formula & space group & case & functional & remark & surface energy σ [J/m2] \\
\hline
GeSiB2As4O13 & P1 & (1-10) surface & r²SCAN & - & 0.29 \\
cubic Bi3 In4 (211) & I-43d, #220 & - & r²SCAN & - & 0.37 \\
triclinic Bi8 O28 Ti5 Zr3 (101) & P1, #1 & - & r²SCAN & - & 0.88 \\
pyrochlore lanthanum stannate (111) & - & - & r²SCAN & may be polar & 1.50 \\
rhombohedral La1 Nb3 O12 Sr3 Ti1 (21-31) & R-3m, #166 & - & r²SCAN & - & 1.33 \\
cubic Tc1 W3 (110) & Fm-3m, #225 & - & r²SCAN & - & 3.22 \\
monoclinic Al4 As5 In1 (101) & P21, #4 & - & r²SCAN+rVV10 & - & 0.98 \\
HfTaB4 & P6/mmm & (10-12) surface & r²SCAN & - & 2.28 \\
monoclinic F4 Ga2 O1 (10-1) & P21/c, #14 & - & r²SCAN & - & 0.61 \\
Mg8Pd9Sn8 & F-43m & (111) surface & r²SCAN & - & 0.94 \\
monoclinic Bi1 Cu3 La3 Sb3 (010) & C2, #5 & - & r²SCAN & may be polar & 1.02 \\
triclinic O5 Rb3 Re1 (100) & P-1, #2 & - & r²SCAN & - & 0.22 \\
orthorhombic Al9 Ti1 (041) & Cmmm, #65 & - & r²SCAN & - & 1.24 \\
SrNi2Ge & Pmmn & (001) surface, no spin & r²SCAN & - & 0.72 \\
orthorhombic La1 Sb1 Te3 (100) & Pnma, #62 & - & r²SCAN+rVV10 & - & 0.39 \\
rhombohedral Al3 Li1 (10-11) & R-3m, #166 & - & r²SCAN & - & 0.80 \\
tetragonal Al1 Si5 Y3 (112) & I41md, #109 & - & GGA-PBEsol & - & 0.91 \\
HfZrBe4 & P6/mmm & (10-12) surface & GGA-PBEsol & - & 2.06 \\
ilmenite NiTiO3 & R-3 & (0001) surface & r²SCAN & - & 1.13 \\
double perovskite barium nickel tungstate (100) & - & - & r²SCAN+U & - & 1.25 \\
In3SbTe3 & Cm & (310) surface & r²SCAN+rVV10 & - & 0.48 \\
Na3BSe3 & P63/m & (0001) surface & r²SCAN & - & 0.21 \\
Sn3W2O9 & P21/c & (001) surface & r²SCAN & - & 0.28 \\
orthorhombic lead pyrotantalate (010) & Cmc21, #36 & - & r²SCAN & - & 0.52 \\